{"formula": "AcFeMnO6Sr", "sg": "No. 216", "xc": "r²SCAN+U", "max. atomic moment [μ_B]": 3.90, "saturation magnetization [T]": 0.79, "energy of the lowest non-ferromagnetic order relative to the ferromagnetic state [meV per magnetic atom]": 9.6}
{"formula": "Ba5Co5O14", "sg": "No. 164", "xc": "r²SCAN+U", "remark": "the magnetic order is undecided", "max. atomic moment [μ_B]": 2.88, "saturation magnetization [T]": 0.39, "energy of the lowest non-ferromagnetic order relative to the ferromagnetic state [meV per magnetic atom]": 0.0}